Calculated properties

We ran N12 on Ca₂Rh₄InGa₃ in P4̄m2 and found that its density of states within about 0.4 eV of the Fermi level is 0.412 states/eV per atom.

We ran HISS on a (101) film of RbIF (about 8 Å thick (on the ordered crystal's own axes)) and found that its calculated smallest direct gap is 3.107 eV.

When Pt₇Cu₄ in P1̄ is calculated with DFT (PBEsol), the lowest optical phonon at the zone centre (negative if imaginary) is 65.80 cm⁻¹.

We ran mBEEF on Sc₃NiIn₂ in P4/mmm and found that its net magnetic moment is 0.10 μB per atom.

We ran PET-MAD-S 1.6 (machine-learned potential) on a neutral S-on-Se antisite (next to 3 Cd and 1 Zn) in Cd3Zn5S5Se3 in P1 (32-atom cell, from the pure elements) and found that its formation energy is -0.31 eV.

We ran r2SCAN meta-GGA on substitutional Mo on the Ti site (Mo_Ti) (next to 4 Ga and 8 Ti) in Ti₂Ga in Cmcm (1 of 24 replaced) and found that its density of states within about 0.4 eV of the Fermi level is 0.896 states/eV per atom.

We ran PET-OMat-S (machine-learned potential) on Ta₂VFe₃ in P6₃/mmc and found that its lowest optical phonon at the zone centre (negative if imaginary) is 62.66 cm⁻¹.

We ran r²SCAN+D3(BJ)-ATM on GaAlNP (110) in Pmc2₁ (6.1 Å thick film) and found that its calculated smallest direct gap is 2.924 eV.

We ran r²SCAN+rVV10 on a neutral Sr vacancy (site 2 of 2) in Sr2IrNi in R3m (28-atom cell) and found that its density of states within about 0.4 eV of the Fermi level is 0.902 states/eV per atom, its spin polarisation near the Fermi level is -32.07 %, its net spin moment of the cell is 3.702 μB and its largest spin moment on one atom is 0.383 μB.

When lanthanum orthoantimonate (001) in I4₁/a (5.8 Å thick film) is calculated with HSE06 hybrid DFT, the mean distance to the nearest neighbour is 1.972 Å, the distance between the film's outermost nuclei is 4.761 Å and the shortest distance between two atoms is 1.875 Å.

When a (010) thin film of HfCo₆Zn₅ (roughly 12 Å in thickness, a {110} face of the cubic parent, outermost zinc substituted with lithium) is calculated with HSE06 hybrid DFT (remark: doubtful), the net magnetic moment is 0.81 μB per atom.

We ran DFT (PBEsol) on a neutral Au vacancy (V_Au) in MgAu₂O₄ in C2/c (supercell of 28 atoms) (remark: doubtful: it relaxed to a cell whose proportions differ from the given one's by over 8%) and found that its net spin moment of the cell is 3 μB and its largest spin moment on one atom is 0.549 μB.

We ran DFT-LDA on substitutional Mo on the Au site (Mo_Au) in purple plague (AuAl₂) (6.25% Mo doping) and found that its density of states within about 0.4 eV of the Fermi level is 0.378 states/eV per atom.

We ran r²SCAN+rVV10 on Pb₃Sn₃S₂Se₄ (101̄0) in P3̄m1 (10.9 Å thick film) and found that its electron affinity is 4.09 eV.

We ran HSE06 hybrid DFT on substitutional Mn on the Cu site (Mn_Cu) in Ti₃CuAl₂ in P2/m (1 of 4 replaced) and found that its density of states within about 0.4 eV of the Fermi level is 0.604 states/eV per atom.

When substitutional Ni on the Pd site (Ni_Pd) (next to 4 In, 6 Pd and 4 Zn) in Pd₃ZnIn₂ in P4/mmm (1 of 12 replaced) is calculated with SOGGA, the density of states within about 0.4 eV of the Fermi level is 0.398 states/eV per atom.

We ran DFT (PBEsol) on a neutral Ru-on-Pt antisite (Ru_Pt) (next to 8 Pt and 4 Ru) in Ru₄Pt₃ in I4/mmm (supercell size: 35 atoms, chemical potential limit: Ru-rich) and found that its formation energy is 0.34 eV.

We ran r2SCAN meta-GGA on Pt3PdCo2Si6 in Pmm2 and found that its density is 10.18 g/cm³, its mean distance to the nearest neighbour is 2.360 Å, its lattice constant a is 3.297 Å, its lattice constant b is 9.812 Å, its lattice constant c is 4.934 Å and its mean distance from Co to its 10 nearest neighbours is 2.588 Å.

We ran HSE12s on Sr4Ti2MoRuO12 in I4/mmm and found that its shear modulus (Hill average) is 108.4 GPa, its Young's modulus (Hill average) is 273.3 GPa, its highest zone-centre vibration of the computed cell is 849.9 cm⁻¹, its Poisson's ratio (Hill average) is 0.261, its longitudinal speed of sound in a polycrystal is 7.580 km/s and its transverse speed of sound in a polycrystal is 4.311 km/s.

We ran DFT (PBEsol) on substitutional Pt on the Co site (Pt_Co) in RuCoCu₂ in P4/mmm (1 of 9 replaced) and found that its density of states within about 0.4 eV of the Fermi level is 1.162 states/eV per atom, its spin polarisation near the Fermi level is -31.81 %, its net spin moment of the cell is 15.67 μB and its largest spin moment on one atom is 1.748 μB.

We ran r2SCAN meta-GGA on ThPt₂ (001) in I4/mmm (14.3 Å thick film) and found that its work function is 3.62 eV.

We ran HSE06 hybrid DFT on Ca₄GeS₅ in I4 and found that its volume is 22.9 Å³ per atom.

We ran MACE-MPA-0 (machine-learned potential) on Na₂Li₂IrO₄ in C2/m and found that its shear modulus (Hill average) is 30.71 GPa, its Young's modulus (Hill average) is 78.44 GPa, its Poisson's ratio (Hill average) is 0.277, its longitudinal speed of sound in a polycrystal is 4.497 km/s, its transverse speed of sound in a polycrystal is 2.497 km/s and its elastic Debye temperature is 363.3 K.

We ran HISS+SOC on strontium tellurate (010) in P2/c (12.1 Å thick film) and found that its ionization potential is 7.32 eV.